Crystal, System, Theory, Result
"Al0.75Sc0.25N (wurtzite), Ga content 16.7% of cation sites", "(0001) film at -2% biaxial strain, one quasi-random Al28Sc12Ga8N48 cell, uniform polarization reversal through the layered hexagonal structure", GGA-PBEsol, spontaneous polarization P_s (half the switched charge along c) 129.7 μC/cm2
"Al0.75Sc0.25N (wurtzite), Y content 16.7% of cation sites", "(0001) film at -1% biaxial strain, one quasi-random Al28Sc12Y8N48 cell, uniform polarization reversal through the layered hexagonal structure", GGA-PBEsol, spontaneous polarization P_s (half the switched charge along c) 104.7 μC/cm2
"ZnO (wurtzite), Mg content 50% of cation sites", "(0001) film at +3% biaxial strain, one quasi-random Zn24Mg24O48 cell, uniform polarization reversal through the layered hexagonal structure", GGA-PBEsol, spontaneous polarization P_s (half the switched charge along c) 64.3 μC/cm2
wurtzite AlN with compensating vacancies on 4.17% of the cation sites and compensating vacancies on 4.17% of the N sites, "stress-free, Al46N46 cell, uniform polarization reversal through the layered hexagonal structure", DFT-LDA, spontaneous polarization P_s (half the switched charge along c) 116.6 μC/cm2
"Al0.75Sc0.25N (wurtzite), Ga content 8.33% of cation sites", "(0001) film at -3% biaxial strain, one quasi-random Al32Sc12Ga4N48 cell, uniform polarization reversal through the layered hexagonal structure", DFT-LDA, spontaneous polarization P_s (half the switched charge along c) 136.6 μC/cm2
"ZnO (wurtzite), Mg content 16.7% of cation sites", "(0001) film at +3% biaxial strain, one quasi-random Zn40Mg8O48 cell, uniform polarization reversal through the layered hexagonal structure", r2SCAN+rVV10, "spontaneous polarization P_s (half the switched charge along c) 69.9 μC/cm2; mean anion displacement between the two polarization states, relative to the cations 1.001 angstrom; effective charge of an anion over its travel -2.09 e"
"Al0.67Sc0.33N (wurtzite), Ga content 8.33% of cation sites", "(0001) film at -3% biaxial strain, one quasi-random Al28Sc16Ga4N48 cell, uniform polarization reversal through the layered hexagonal structure", GGA-PBEsol, spontaneous polarization P_s (half the switched charge along c) 129.0 μC/cm2
"AlN (wurtzite), Sc content 50% of cation sites", "(0001) film at -3% biaxial strain, one quasi-random Al24Sc24N48 cell, uniform polarization reversal through the layered hexagonal structure", r2SCAN+rVV10, "spontaneous polarization P_s (half the switched charge along c) 110.0 μC/cm2; mean anion displacement between the two polarization states, relative to the cations 1.094 angstrom; effective charge of an anion over its travel -2.99 e"
"Al0.67Sc0.33N (wurtzite), Ga content 16.7% of cation sites", "(0001) film at +2% biaxial strain, one quasi-random Al24Sc16Ga8N48 cell, uniform polarization reversal through the layered hexagonal structure", DFT-LDA, spontaneous polarization P_s (half the switched charge along c) 96.2 μC/cm2
hexagonal wurtzite Al0.67Sc0.33N with a cation-site Mg fraction of 2.08% and an anion-site O fraction of 2.08%, "stress-free, one quasi-random Al31Sc16MgN47O cell, uniform polarization reversal through the layered hexagonal structure", r2SCAN meta-GGA, spontaneous polarization P_s (half the switched charge along c) 109.3 μC/cm2
"ZnO (wurtzite), Mg content 66.7% of cation sites", "(0001) film at 0% biaxial strain, one quasi-random Mg32Zn16O48 cell, uniform polarization reversal through the layered hexagonal structure", r2SCAN+rVV10, "spontaneous polarization P_s (half the switched charge along c) 78.3 μC/cm2; mean anion displacement between the two polarization states, relative to the cations 1.142 angstrom; effective charge of an anion over its travel -2.01 e"
"AlN (wurtzite), B content 16.7% of cation sites", "(0001) film at -2% biaxial strain, one quasi-random Al40B8N48 cell, uniform polarization reversal through the layered hexagonal structure", r2SCAN+rVV10, "spontaneous polarization P_s (half the switched charge along c) 152.3 μC/cm2; mean anion displacement between the two polarization states, relative to the cations 1.206 angstrom; effective charge of an anion over its travel -2.93 e"
"GaN (wurtzite), B content 4.17% of cation sites", "(0001) film at 0% biaxial strain, one quasi-random Ga46B2N48 cell, uniform polarization reversal through the layered hexagonal structure", r2SCAN+rVV10, "spontaneous polarization P_s (half the switched charge along c) 136.5 μC/cm2; mean anion displacement between the two polarization states, relative to the cations 1.267 angstrom; effective charge of an anion over its travel -2.97 e"
wurtzite GaN with B on 16.7% of the cation sites, "(0001) film at 0% biaxial strain, one quasi-random Ga40B8N48 cell, uniform polarization reversal through the layered hexagonal structure", r2SCAN+rVV10, "spontaneous polarization P_s (half the switched charge along c) 142.1 μC/cm2; mean anion displacement between the two polarization states, relative to the cations 1.233 angstrom; effective charge of an anion over its travel -2.96 e"
wurtzite GaN with Y on 16.7% of the cation sites, "(0001) film at +1% biaxial strain, one quasi-random Ga40Y8N48 cell, uniform polarization reversal through the layered hexagonal structure", DFT-LDA, spontaneous polarization P_s (half the switched charge along c) 117.9 μC/cm2
wurtzite-type GaN, "(0001) film at +2% biaxial strain, uniform polarization reversal through the layered hexagonal structure", r2SCAN meta-GGA, spontaneous polarization P_s (half the switched charge along c) 126.2 μC/cm2
"AlN (wurtzite), Sc content 25% of cation sites", "(0001) film at -3% biaxial strain, one quasi-random Al36Sc12N48 cell, uniform polarization reversal through the layered hexagonal structure", r2SCAN meta-GGA, spontaneous polarization P_s (half the switched charge along c) 134.2 μC/cm2
"AlN (wurtzite), Y content 16.7% of cation sites", "(0001) film at -1% biaxial strain, one quasi-random Al40Y8N48 cell, uniform polarization reversal through the layered hexagonal structure", r2SCAN meta-GGA, spontaneous polarization P_s (half the switched charge along c) 125.3 μC/cm2
O-substituted wurtzite AlN (anion-site fraction 12.5%) with compensating cation vacancies (cation-site fraction 4.17%), "stress-free, Al46N42O6 cell, uniform polarization reversal through the layered hexagonal structure", DFT-LDA, spontaneous polarization P_s (half the switched charge along c) 127.7 μC/cm2
"wurtzite AlN with 41.7% Sc on the cation sublattice, the Sc atoms occupying only every other basal plane", "stress-free, Al28Sc20N48 cell, uniform polarization reversal through the layered hexagonal structure", r2SCAN meta-GGA, spontaneous polarization P_s (half the switched charge along c) 111.6 μC/cm2
"wurtzite GaN with Sc on 25% of the cation sites, with the dopants filling whole columns along c", "stress-free, Ga36Sc12N48 cell, uniform polarization reversal through the layered hexagonal structure", r2SCAN meta-GGA, spontaneous polarization P_s (half the switched charge along c) 120.7 μC/cm2
wurtzite Al0.67Sc0.33N with Y on 8.33% of the cation sites, "(0001) film at +1% biaxial strain, one quasi-random Al28Sc16Y4N48 cell, uniform polarization reversal through the layered hexagonal structure", DFT-LDA, spontaneous polarization P_s (half the switched charge along c) 89.9 μC/cm2
"ZnO (wurtzite), Mg content 33.3% of cation sites", "stress-free, one quasi-random Zn32Mg16O48 cell, uniform polarization reversal through the layered hexagonal structure", r2SCAN meta-GGA, spontaneous polarization P_s (half the switched charge along c) 82.2 μC/cm2
"AlN (wurtzite), Ga content 33.3% of cation sites", "stress-free, one quasi-random Al32Ga16N48 cell, uniform polarization reversal through the layered hexagonal structure", r2SCAN meta-GGA, spontaneous polarization P_s (half the switched charge along c) 135.2 μC/cm2